H-covered Si(110) surface, apart from the reacting sites, reaction Ge2H6(g) → GeH3* + GeH3* (dissociative adsorption) at two bonded surface atoms (bare Ge and bare Ge), in-plane supercell area 1.25 nm² by RPBE//r²SCAN+rVV10 (remark: r2SCAN+rVV10 missed its lab check on barriers; other bonds change too; the product isn't quite the equation's) → reverse barrier 0.60 eV
Si₂Ge≡Si• defect at a HfO₂/SiO₂ dielectric on Si₀.₅Ge₀.₅(001) pseudomorphic to Si, 0.6 Å into the Si0.5Ge0.5 from interface 4, the lower (001) face of Si0.5Ge0.5 against SiO2, total charge 0, reaction: Si• + H2 → Si-H + H by HSE06 (remark: one path at one site in one model; the released atom ends up bonded, not free; more than one step, with one saddle converged; the products have a lower arrangement; this method missed its lab check) → reverse barrier 0.79 eV
•Si≡C_3 centre near the polar-face 4H-SiC/SiO₂ interface, 0.8 Å into the 4H-SiC from interface 1, the Si face, (0001), of 4H-SiC against SiO2, total charge 0, reaction: Si-H → bare Si + H in a nearby bond by HISS (remark: one path at one site in one model; the bonds that change differ from those named; an end point may not be fully relaxed; the path dips below its end; a lower spin state wasn't relaxed; the same calculation in HSE06 missed its lab check) → reverse barrier 1.92 eV
oxygen vacancy (V_O) close to the interface between amorphous Al₂O₃ and amorphous InGa₃Zn₂O₈, 0.7 Å into the amorphous Al2O3 from interface 1, total charge 0, reaction: the O vacancy + H2 → 2 H on its cations by r²SCAN (remark: one path at one site in one model; not checked against measurements) → reverse barrier 2.12 eV
clean silicon (111) surface with a 2×2 array of adatoms, reaction SnH4(g) → SnH3* + H* (dissociative adsorption; SnH3 goes to the Si adatom and H to the Si rest atom) at an adatom and the nearest rest atom (bare Si and bare Si), in-plane supercell area 1.54 nm² by r²SCAN+rVV10 (remark: this method missed its lab check on barriers; a barrierless path may exist; a lower path may exist; other bonds change too; the product isn't quite the equation's) → reverse barrier 1.05 eV
a Ga dangling bond (backed by three N) near the interface of Al2O3 on Al0.25Ga0.75N(0001), 0.9 Å into the Al0.25Ga0.75N from interface 1, the Ga face, (0001), of Al0.25Ga0.75N against Al2O3, total charge 0, reaction: Ga-H + HF → Ga-F + H2 by RPBE (remark: one path at one site in one model; an end point may not be fully relaxed; the products have a lower arrangement; not checked against measurements) → reverse barrier 0.78 eV, reaction energy (final less initial state) -0.52 eV
(100) face of MgO with no preadsorbed species, etch step PF3(g) → F (on 2 Mg) + PF2 (on 2 Mg and 1 O) (PF3 breaking its P-F bond), A_cell = 1.41 nm² by HSE06-D3(BJ)//r²SCAN+rVV10 (remark: not checked against measurements; the path starts from an adduct; the product is barely a minimum; the saddle covers only a later part of the step; the saddle covers only part of the step; the saddle may be that of another motion) → reverse barrier 0.00 eV
intact Si–Si bond close to the Si₄O₅N₂/Si(001) interface, 0.1 Å into the amorphous Si4O5N2 from interface 2, total charge 0, reaction: Si-Si + HF → Si-F + H-Si by RPBE (remark: one path at one site in one model; not checked against measurements) → reverse barrier 0.75 eV
oxygen vacancy (V_O) close to the interface between amorphous Al₂O₃ and amorphous InGaZnO₄, 0.4 Å into the amorphous Al2O3 from interface 2, total charge +1, reaction: H in the O vacancy → the vacancy + H on a nearby anion by r²SCAN (remark: one path at one site in one model; the products have a lower arrangement; not checked against measurements) → reverse barrier 0.52 eV, reaction energy (final less initial state) 1.06 eV
O vacancy near the SiO₂/Si(001) interface (model 2), 1.4 Å into the Si from interface 1, total charge 0, reaction: Si-Si + H2 → Si-H + H-Si by r²SCAN+rVV10 (remark: one path at one site in one model; may include a change elsewhere in the stack; not checked against measurements) → reverse barrier 1.77 eV
a Si dangling bond (backed by two Si and one O) near the interface of HfO2/SiO2 on Si(001), 0.6 Å into the Si from interface 1, the upper (001) face of Si against SiO2, total charge 0, reaction: Si-H → bare Si + H on a nearby anion by r²SCAN (remark: one path at one site in one model; the products have a lower arrangement; the same calculation in HSE06 missed its lab check) → reverse barrier 0.18 eV, reaction energy (final less initial state) 3.14 eV
Ge dangling bond back-bonded to three Ge atoms near the GeO₂/Ge(001) interface, 1.5 Å into the Ge from interface 2, total charge 0, reaction: Ge• + HF → Ge-F + H by r²SCAN (remark: one path at one site in one model; the released atom ends up bonded, not free; more than one step, with one saddle converged; not checked against measurements) → reverse barrier 0.60 eV
near-interface C dangling bond backed by three Si, Al₂O₃ on 4H-SiC(0001), 1.0 Å into the 4H-SiC from interface 2, the C face, (000-1), of 4H-SiC against Al2O3, total charge 0, reaction: C-H → bare C + H in a nearby bond by r²SCAN (remark: one path at one site in one model; the products have a lower arrangement; the same calculation in HSE06 missed its lab check) → reverse barrier 1.37 eV, reaction energy (final less initial state) 1.65 eV
an O vacancy near the interface of amorphous SiO2 on amorphous InGaZnO4, 2.2 Å into the amorphous InGaZnO4 from interface 2, total charge 0, reaction: the O vacancy + H2 → 2 H on its cations by HISS (remark: one path at one site in one model; the products have a lower arrangement; not checked against measurements) → reverse barrier 1.43 eV, reaction energy (final less initial state) -0.51 eV
clean Si(001)-(2×1), reaction BH3(g) → BH2* + H* (dissociative adsorption; BH2 goes to the As atom and H to the Si atom) at the two atoms of one dimer (bare Si and bare As), in-plane supercell area 2.36 nm² by rev-vdW-DF2//r²SCAN+rVV10 (remark: r2SCAN+rVV10 missed its lab check on barriers; a barrierless path may exist; a higher saddle may lie on the way; other bonds change too; the saddle may be that of another motion) → reverse barrier 0.66 eV
GaAs(110), with one OH on each top Ga and one H on each top As, etch step *Ga + *OH + HI(g) → *Ga-I + H2O(g) (HI turning OH into H2O), 1.35 nm² slab cell by rev-vdW-DF2//r²SCAN+rVV10 (remark: not checked against measurements; a higher saddle may lie on the way; the saddle covers only a later part of the step; the saddle covers only part of the step; the surface is metastable, as it has a lower form) → reverse barrier (from the adsorbed products) 0.54 eV
fluorine-terminated m-HfO₂(-111) with a F surface density of 18.3 nm⁻², etch step *HfF5 + *O + HF(g) + HF(g) → *HfF5-F + *O-H + HF(g) (HF splitting its H-F bond over HfF5 and O, with a second HF as the proton's relay), 1.31 nm² slab cell by HSE06-D3(BJ)//r²SCAN+rVV10 (remark: not checked against measurements; other bonds change too; the barrier may be largely the molecule's release from another site; the product isn't quite the equation's; the surface is metastable, as it has a lower form) → reverse barrier (from an intermediate) 0.49 eV
α-cristobalite SiO₂(101) with 4.9 Q3 silanols (single Si-OH) per nm², reaction O-H* + SiMe3(NC4H8) → O-SiMe3* + pyrrolidine (first ligand exchange), in-plane supercell area 1.63 nm² by rev-vdW-DF2//r²SCAN+rVV10 (remark: r2SCAN+rVV10 missed its lab check on barriers; a higher saddle may lie on the way; a lower path may exist; the by-product is still bonded) → reverse barrier (from the adsorbed products) -0.02 eV
an O vacancy near the interface of monoclinic HfO2(001) on amorphous SiO2, 2.5 Å into the monoclinic HfO2 from interface 1, total charge 0, reaction: among the atoms of the O vacancy + H2, a step that breaks Hf-H and forms Hf-H and Hf-H by RPBE (remark: one path at one site in one model; a more direct path may be much lower; a doubtful saddle; no saddle lies above both ends; the path dips below its end; the products have a lower arrangement; not checked against measurements) → reverse barrier 0.82 eV
Si dangling bond back-bonded to two Si and one O near the Al₂O₃/Si(001) interface, 0.6 Å into the Si from interface 1, the upper (001) face of Si against Al2O3, total charge +1, reaction: Si-H + H on an anion → bare Si + H2 by HISS (remark: one path at one site in one model; the end is hardly a minimum; the same calculation in HSE06 missed its lab check) → reverse barrier 0.02 eV, reaction energy (final less initial state) 1.35 eV
V_O near the orthorhombic Hf₀.₅Zr₀.₅O₂(100)/amorphous SiO₂ interface, 0.3 Å into the orthorhombic Hf0.5Zr0.5O2 from interface 1, total charge 0, reaction: the O vacancy + H2 → 2 H on its cations by r²SCAN+rVV10 (remark: one path at one site in one model; the bonds that change differ from those named; not checked against measurements) → reverse barrier 1.70 eV
regular network O atom close to the interface of amorphous HfO₂ on amorphous In₃GaZn₂O₈, 0.4 Å into the amorphous HfO2 from interface 1, total charge +1, reaction: O-H → H on another O, sought towards the channel's middle by HISS (remark: one path at one site in one model; not checked against measurements) → reverse barrier 0.44 eV
Pt(111) with its terrace covered by 3.7 F per nm², etch step *PtF + *F → PtF2(g) (the Pt is an adatom, and takes F from the terrace), 1.07 nm² slab cell by r²SCAN+rVV10 (remark: not checked against measurements; a higher saddle may lie on the way; its electronic state is in doubt; the product is barely a minimum) → reverse barrier (from the adsorbed products) 0.01 eV
a Si dangling bond (backed by two Ge and one O) near the interface of HfO2/SiO2 on Si0.75Ge0.25(001) strained to Si, 0.4 Å into the Si0.75Ge0.25 from interface 4, the lower (001) face of Si0.75Ge0.25 against SiO2, total charge -1, reaction: Si-H → bare Si + H in a nearby bond by r²SCAN (remark: one path at one site in one model; the bonds that change differ from those named; the same calculation in HSE06 missed its lab check) → reverse barrier 0.64 eV